DFT results

rhombohedral Sb2Te3 (R-3m), N on Te's site, on the 6c site with 3 Sb neighbours at a mean 3.00 Å by DFT-HSE06 → nearest-neighbour N–Sb distance, charge state -1 2.11 angstrom, displacement of N from the lattice site in charge state -1 1.04 angstrom
indium antimonide, N_i center by DD-RSH-CAM → nearest-neighbour N–Sb distance, charge state +1 2.05 angstrom, nearest-neighbour N–Sb distance, charge state 0 2.00 angstrom